Computed values

## clean (0001) surface of cobalt in comparison with amorphous SiO2 bearing 4.1 OH per square nanometer, initial uptake of bis(cyclopentadienyl)cobalt after the inhibitor acetylacetone (enol) (100 Pa; a layer with a one-molecule gap in each cell wherever it stays), precursor at 10 Pa
transition-state theory on r2SCAN+rVV10 (no better than guessing on published processes) results
remark: this method missed its lab check on sticking probabilities; first steps on ideal surfaces, not a film's selectivity; one patch of a glass that a learned potential made; the slab has a lower form; this approach missed its lab check on selectivity; uptake on Co(0001) may be too high
log10 of the Co(0001)/SiO2 uptake rate ratio at 150 °C: 5.7
log10 of the Co(0001)/SiO2 uptake rate ratio at 250 °C: 4.5
log10 of the Co(0001)/SiO2 uptake rate ratio at 350 °C: 3.8